Calculated properties

CuZnF5 (C2/c)
functional: r2SCAN
elastic stiffness constant C46: 6.5 GPa

LaRh₄O₈ (C2/m, no. 12)
functional: r2SCAN
mean La Bader volume: 21.6 Å3
mean Rh Bader volume: 12.0 Å3
mean O Bader volume: 13.5 Å3